Calculated properties

MnAgZn6 (space group P4/mmm) by r2SCAN → reflectivity for light of wavelength 450 nm 64 %, reflectivity for light of wavelength 550 nm 66 %, reflectivity for light of wavelength 633 nm 68 %, reflectivity for light of wavelength 650 nm 69 %
LaPd8Cu4 (space group I4/mmm, no. 139) by r2SCAN → reflectivity for light of wavelength 450 nm 53 %, reflectivity for light of wavelength 550 nm 54 %, reflectivity for light of wavelength 633 nm 57 %, reflectivity for light of wavelength 650 nm 57 %